amorphous InGaZnO4 (cooled at 270 K/ps), O atom (neighbours Ga at 1.90 Å (which has 4 O), Ga at 1.91 Å (4 O), Zn at 2.11 Å (5 O), In at 2.27 Å (5 O)), defect-free, quenched sample 7, 1 eV broadening, energy scale calibrated to ZnO's measured peak / r2SCAN with half a core hole (remark: not checked against measurements; a learned potential made the glass) / O K-edge σ_abs at peak 1 of 3: 0.92 Mb / O K-edge XAS intensity at the top of peak 2 of 3 (as a cross section): 1.15 Mb / O K-edge XANES intensity at the top of peak 3 of 3 (as a cross section): 1.33 Mb
a-GaZnO (Ga:Zn = 1:2), O atom (neighbours Ga at 1.86 Å (which has 5 O), Zn at 1.95 Å (4 O), Zn at 1.97 Å (4 O), Zn at 2.05 Å (4 O)), defect-free, quenched sample 6, 1 eV broadening, energy scale calibrated to ZnO's measured peak / r2SCAN with a full core hole (remark: not checked against measurements; a learned potential made the glass) / O K-edge σ_abs at peak 1 of 2: 1.80 Mb / O K-edge XAS intensity at the top of peak 2 of 2 (as a cross section): 0.57 Mb